Q: What does RPBE give for Cu transport along the Σ11 (332)/[1-10] symmetric tilt grain boundary in face-centred cubic Al (remark: the same calculation in r2SCAN missed its lab check; may depend on the cell's width)?
A: The migration barrier of the Cu interstitial or interstitialcy (along [11-3]) is 1.21 eV.

Q: What does HSE06 hybrid DFT give for B on Mg's site next to Li on Mg's site in MgO (Fm-3m) (charge -1, spin 1/2, about Cs symmetry, nucleus: Mg with 6 O at 2.04 to 2.14 Å and 1 B at 2.51 Å, 2.51 Å from the atom with the most spin, mean of 2 alike) (remark: the isotropic part lacks core polarization)?
A: The principal ²⁵Mg hyperfine value (smallest in size) is -3.64 MHz, the principal ²⁵Mg hyperfine value (middle in size) is -3.71 MHz and the principal ²⁵Mg hyperfine value (largest in size) is -4.10 MHz.

Task: estimate the harmonic transition-state theory on r2SCAN+rVV10//rev-vdW-DF2 result for the reaction PtCl2(CO)2* → PtCl2(CO)* + CO* on Si-terminated PtSi(011) (axes b < a < c) precovered with 17.7 Pt per nm² (surface cell area 1.58 nm²) (remark: the same calculation in rev-vdW-DF2 missed its lab check on clean surfaces' barriers; the surface itself rearranges; may be too fast, as any rise to the separated fragments isn't counted).
Answer: log10 of the reaction probability per collision from the gas (300 °C) 0.0

Q: What does DFT (PBEsol) give for the band of the Si-N stretch of N bonded to two C and Si (mixed with the symmetric N-C stretch of CH3 bonded to N; one mode per cell) at the reacting site after the step HfCp(NMe2)3 → Hf(C5H5)(NMe2)2* + NMe2* on clean Si(100)-p(2×2) with buckled dimers (cell area 1.2 nm²) (remark: the product may have lower forms)?
A: The mean length of the stretching bonds is 1.762 Å.

Q: What does TASK on r2SCAN+rVV10 geometries give for a wurtzite-phase Al₀.₈₆B₀.₁₄N (0001) layer between two grounded N-terminated WN (0001) contacts (WN of NiAs structure type constrained to the film's in-plane cell, ordered alloy 8 cationic layers thick with minority cations along zigzag chains, one domain, sharp interfaces) (remark: the same calculation in HSE06 missed its lab check; the electrode is strained by up to 5.5%; an electrode reconstructed)?
A: The electron barrier (interface that the polarization points away from) is 5.19 eV, the electron barrier (interface that the polarization points toward) is 5.79 eV, the hole barrier (interface that the polarization points away from) is 0.98 eV and the hole barrier (interface that the polarization points toward) is 0.38 eV.

Q: What does r2SCAN meta-GGA give for Mg on Sc's site next to N on O's site in cubic Sc2O3 (Ia-3) (in its lowest form at each charge) (remark: not checked against measurements)?
A: The relaxation volume (charge +2, Fermi level at the valence band top) is 5.1 Å³ and the relaxation volume (charge +2, Fermi level at the conduction band bottom) is 7.8 Å³.

Q: What does DD-PBE0 on HSE06 geometries give for an Os-on-Ga substitution in beta-Ga₂O₃ (charge +1, spin 1, on the Ga site with 6 O at a mean 2.00 Å, about Cs symmetry)?
A: The net spin on all the Ga atoms is 0.03 electrons, the net spin on all the O atoms is 0.46 electrons and the net spin on all the Os atoms is 1.51 electrons.

Q: What does HSE06 hybrid DFT give for F on O's site next to Y on Zr's site in HfZrO4 (Pc) (polar orthorhombic phase, Hf and Zr in alternate (001) planes, charge +1, spin 1/2, on the O site with 1 Hf and 2 Zr at a mean 2.11 Å, about C1 symmetry, nucleus: O with 2 Hf at 2.05 to 2.29 Å and 1 Zr at 2.17 Å, 2.39 Å from the atom with the most spin) (remark: a lower, rearranged state exists)?
A: The net p spin on the atom (in its PAW sphere) is 0.223 electrons.

Task: estimate the RPBE result for Cu replacing W at the coincidence heterointerface of the tetragonal polymorph of WSi₂, (110) face, and the Ta-terminated (0001) face of WC-prototype TaN (one solute atom per 0.71 nm², with TaN strained 3.1% and 2.3% to fit a 4:9 surface-cell match at 0.2° rotation) (remark: the same calculation in r2SCAN missed its lab check; an idealized interface, with no sites tried inside the TaN; the conductor would break within itself first).
Answer: Rice-Wang change in the work of separation per solute atom (negative if embrittling) (solute on the WSi2 fracture surface) -0.70 eV

Task: estimate the RPBE//rev-vdW-DF2 result for SiClCH₂CHCH₂(a) → CH₂CHCH₂(a) + SiCl(a), CoSi₂(110), Co/Si termination (remark: the surface itself rearranges).
Answer: activation barrier from the adsorbed reactant 1.10 eV

Task: estimate the B3LYP-D4/C-PCM result for the third intermediate in the aqueous cleavage of the Si-O bond of Si(OH)F2-OH by HF2⁻ (3 further explicit waters, etchant at 1 mol/L, associative path; at this point: adduct).
Answer: Si-O distance (bond to the leaving group) 1.872 Å

Q: What does RPBE//rev-vdW-DF2 give for Al(C₂H₅)₃Cl adsorbed on Al-terminated D023-ZrAl₃(110) (remark: the same calculation in rev-vdW-DF2 missed its lab check)?
A: The formation energy (against Al(s), CH4(g), HCl(g) and H2(g)) is 3.47 eV.